First-principles data

r2SCAN meta-GGA gives barium zirconium tin oxide (Ba3ZrSn2O9) (space group P4/mmm) an electron effective mass of 0.28 m0.
DFT-LDA gives AgNO2 (space group Imm2) (+1.2% uniaxial strain along [100]) an electron effective mass of 1.42 m0.
GLLB-SC gives lithium lead oxide (Li8PbO6) (space group R-3) an electron effective mass of 0.82 m0.
DFT (PBEsol) gives lanthanum zirconium oxide (La2Zr2O7) (space group Fd-3m) an electron effective mass of 0.97 m0.
DFT (PBEsol) predicts that yttrium aluminum gallium nitride (Y2Al5GaN8) (space group P4/mmm) has an electron effective mass of 0.22 m0.
PBE+D3 predicts that a freestanding sheet of Bi3 S3 Sb1 Te3 (isotropic in-plane strain of -2%) has an electron effective mass of 0.13 m0.
WC predicts that hafnium zirconium oxide (Hf3ZrO8) (space group Pmm2) (+2.25% (100) biaxial strain) has an electron effective mass of 1.24 m0.
WC gives wurtzite AlN (-2.4% biaxial strain in (10-10), no Poisson relaxation) an electron effective mass of 0.31 m0.
r2SCAN meta-GGA predicts that cadmium tin oxide (CdSn3O4) (space group P4mm) has an electron effective mass of 1.02 m0.
DFT-LDA predicts that cadmium zinc selenide (CdZn4Se5) (space group I-4m2) has an electron effective mass of 0.08 m0.
DFT (PBEsol) gives Hf1 Li2 O6 Te1 (space group R3) an electron effective mass of 0.82 m0.
AM05 gives gallium indium aluminum nitride (GaInAl2N4) (space group P4/mmm) (P = 8 GPa) an electron effective mass of 0.27 m0.
DFT (PBEsol) predicts that WMo3Se2Te6 (space group P-6m2) has an electron effective mass of 0.56 m0.
DFT (PBE) predicts that Ba3Hf2ZrO9 (space group P-3m1) has an electron effective mass of 0.47 m0.
DFT (PBE) gives Mo3 S4 Se4 W1 (space group Pm) (+2% biaxial strain in (001), no Poisson relaxation) an electron effective mass of 0.62 m0.
DFT (PBEsol) predicts that Zn5SSe2Te2 (space group Imm2) has an electron effective mass of 0.10 m0.
rSCAN gives strontium zirconium tin oxide (Sr2ZrSnO6) (space group Pmm2) an electron effective mass of 0.33 m0.
WC predicts that lead cadmium selenide (PbCd4Se5) (space group Imm2) (+0.75% (010) biaxial strain) has an electron effective mass of 0.70 m0.
r2SCAN meta-GGA gives zinc tin lead chloride (ZnSnPbCl6) (space group P312) an electron effective mass of 0.35 m0.
PW91 gives strontium zirconium titanium oxide (Sr2ZrTiO6) (space group P4/mcc) an electron effective mass of 0.78 m0.
DFT-LDA gives calcium aluminum tantalum oxide (Ca2AlTaO6) (space group I4/m) an electron effective mass of 1.25 m0.
DFT-LDA gives Ge1 N4 Sn2 (space group P21/m) (applied [100]–[010] shear of +3.6%) an electron effective mass of 0.14 m0.
PBE+D3(BJ) gives HfSn3S7Se (space group P3m1) an electron effective mass of 0.49 m0.
DFT (PBE) gives Ge1 N4 Si2 (space group Cc) (-2% (001) biaxial strain) an electron effective mass of 0.54 m0.
DFT (PBEsol) predicts that cadmium zinc oxide (CdZn4O5) (space group I-4m2) (lattice fixed to that of MgZn4O5) has an electron effective mass of 0.07 m0.
optB88-vdW gives a sheet of InAl2GaSe6 an electron effective mass of 0.39 m0.
vdW-DF-C09 gives CrBr3 (space group R-3) (remark: doubtful) an electron effective mass of 1.93 m0.
DFT (PBE) predicts that strontium calcium molybdenum oxide (Sr2CaMoO6) (space group Fm-3m) (P = 4.5 GPa) has an electron effective mass of 0.86 m0.
DFT (PBE) gives Al1 B1 Ga1 P3 (space group C2221) an electron effective mass of 0.35 m0.
DFT (PBEsol) predicts that KAgH2O2 (space group Pma2) has an electron effective mass of 0.54 m0.
DFT (PBEsol) gives Ca2LaTaO6 (space group Pmm2) (at 2 GPa) an electron effective mass of 0.57 m0.
WC predicts that O5 P1 V1 (space group C2/m) (remark: doubtful) has an electron effective mass of 4.16 m0.